First-principles data

formula & system & theory & remark & result \\
\hline
amorphous GaZnO_x (Ga/Zn = 1/1) & O atom (bonded to 2 Ga and 1 Zn; 2.11 Å from the defect) at an O vacancy (charge +2; the missing O was bonded to 1 Ga and 3 Zn; nearest metals Ga at 2.1 Å, Zn at 2.7 Å, Zn at 2.8 Å, Zn at 2.9 Å and Ga at 3.2 Å) & DFT (r2SCAN) & such values missed their lab check; a learned potential made the glass; includes a lasting rearrangement of the glass & quadrupole coupling C_Q of ¹⁷O 4.63 MHz; field-gradient asymmetry η 0.88 \\
amorphous In-Ga-Zn oxide (In:Ga:Zn = 1:4:1) & O atom (bonded to 3 Ga; 3.14 Å from the defect) at an O vacancy holding one H (charge -1; as H on metal; the missing O was bonded to 1 In, 1 Ga and 1 Zn; nearest metals Ga at 1.7 Å, In at 2.0 Å, Zn at 2.2 Å, Ga at 3.2 Å and Ga at 3.7 Å) & HSE06 on r2SCAN geometries & such values missed their lab check; a learned potential made the glass; metals trap two of the electrons, and in HSE06 such forms are almost never as stable as charge +1 & quadrupole coupling C_Q of ¹⁷O 4.49 MHz \\
amorphous oxide with a metal composition of In:Ga:Zn = 4:1:1 & O atom (bonded to 4 In; 3.40 Å from the defect) at interstitial H (charge +1; as a hydroxyl; nearest metals Ga at 2.7 Å, In at 2.7 Å, In at 2.8 Å, In at 2.9 Å and In at 3.0 Å) & HSE06 on r2SCAN geometries & such values missed their lab check; a learned potential made the glass; includes a lasting rearrangement of the glass & quadrupole coupling C_Q of ¹⁷O 3.07 MHz \\
amorphous oxide with a metal composition of In:Ga:Zn = 2:1:3 & O atom (bonded to 2 In and 2 Zn; to 1 In and 2 Zn without the defect; 3.24 Å from the defect) at an O vacancy (charge +2; the missing O was bonded to 3 In and 1 Zn; nearest metals In at 2.1 Å, In at 2.4 Å, In at 2.7 Å, Zn at 2.8 Å and Zn at 3.4 Å) & HSE06 on r2SCAN geometries & such values missed their lab check; a learned potential made the glass; includes a lasting rearrangement of the glass & quadrupole coupling C_Q of ¹⁷O 1.90 MHz \\